First-principles data

## rhombohedral SrHgO2 (No. 166), (11-20) face, 11.5 Å thin film
PBEsol results
calculated minimum direct band gap: 2.462 eV